Sn7Te10 (R-3m); r2SCAN+rVV10; ΔEf -0.2 eV atom⁻¹
Cs3Ce2AcS6 (C2/m); r2SCAN+rVV10; ΔEf -2.1 eV atom⁻¹
Zr2SbS (R3m); r²SCAN; ΔEf -1.2 eV atom⁻¹
β1-Cu3Al (Fm-3m); r²SCAN; ΔEf -0.2 eV atom⁻¹; vs expt.: Cu3Al (phase not stated): formation enthalpy = -16.8 kcal/mol (298 K)
Bi2Mo3O12 (dibismuth trimolybdenum dodecaoxide) (C2/c); r²SCAN; ΔEf -1.9 eV atom⁻¹
Ba5Ru2O9Cl2 (P6_3/mmc); r²SCAN; ΔEf -2.4 eV atom⁻¹
NiPt5Zn6 (P2/m); r²SCAN; ΔEf -0.6 eV atom⁻¹
ZrV6Ga6 (Immm); r²SCAN; ΔEf -0.3 eV atom⁻¹
Pd3Ag2Au (P21/m); r²SCAN; ΔEf -0.1 eV atom⁻¹
PtGaSi (F-43m); r²SCAN; ΔEf -0.5 eV atom⁻¹
YSc4Ag5 (P4/mmm); r²SCAN; ΔEf -0.3 eV atom⁻¹
Cs4Np3Si4O17 (C2/m); r2SCAN+U; ΔEf -3.0 eV atom⁻¹
La3Mg7Sn4 (C2/m); r²SCAN; ΔEf -0.5 eV atom⁻¹
WPd2 (Immm); r²SCAN; ΔEf 0.0 eV atom⁻¹
Al2SbSe4 (P4/nnc); r2SCAN+rVV10; ΔEf -0.8 eV atom⁻¹
Ti3Mn2RuSi3 (Amm2); r²SCAN; ΔEf -0.7 eV atom⁻¹